Simulation summary

| crystal | system | functional | remark | log10 of the reactive sticking coefficient at 300 °C, neglecting site blocking by the layer |
|---|---|---|---|---|
| HCHO(ads) → HCO(ads) + H(ads) on Rh(111) with 1.3 nm⁻² of preadsorbed hexafluoroacetylacetonate | 1.57 nm² cell, hfac: hexafluoroacetylacetonate | harmonic transition-state theory on r2SCAN+rVV10//rev-vdW-DF2 | the same calculation in rev-vdW-DF2 missed its lab check on clean surfaces' barriers; any barrier to entering the layer is left out; the slab's lower magnetic state isn't used | 0.0 |